Calculated properties

crystal  symmetry  case  method  formation energy [eV per atom]
orthorhombic GaGeF₇  C222₁, No. 20  -  r2SCAN+rVV10  -2.7
monoclinic CaMgCoSnS₄  P2₁/m, No. 11  -  r²SCAN  -1.2
monoclinic NiInGaO₄  C2/c, No. 15  -  r2SCAN+U  -1.8
hexagonal Nb₆Mn₆BeGe₅  P-62m, No. 189  -  r2SCAN+rVV10  -0.4
rhombohedral AgZnAlO₃  R3m, No. 160  -  r²SCAN  -1.9
monoclinic Bi₂CuInO₆  P2₁/c, No. 14  -  r2SCAN+rVV10  -1.3
orthorhombic V₂FeIr  Cmcm, No. 63  without spin polarization  r²SCAN  -0.2
trigonal ZnGa₂HfS₆  P-3m1, No. 164  -  r2SCAN+rVV10  -1.1
monoclinic GeWTe₃  C2/m, No. 12  -  r2SCAN+rVV10  0.1
monoclinic LiPaUO₆  C2/m, No. 12  -  r²SCAN  -3.3
tetragonal La₄CuMn₃P₃O₄Te  P4/nmm, No. 129  -  r²SCAN  -2.2
cubic CaCu₃Ge₄O₁₂  Im-3, No. 204  -  r²SCAN  -1.6